DFT results

DFT (PBEsol) gives Cd6S3Se2Te in Cm, No. 8 (-0.8% [010] uniaxial strain) a V/N of 27.3 Å3/atom.

DFT (PBEsol) predicts that SrSc2PbO6 in P4/mmm (at 6 GPa) has a volume change of -4.169 %.

RPBE gives HfO2 in Pbcn, No. 60 (remark: doubtful: it includes the strain energy of another functional's geometry) a formation enthalpy of -3.24 eV/atom. Experimentally, HfO2 (monoclinic, P21/c) has a formation enthalpy of -1144.7 kJ/mol (298 K).

DFT (PBEsol) predicts that Pb3Si3N8 in R3, No. 146 has a V/N of 12.8 Å3/atom.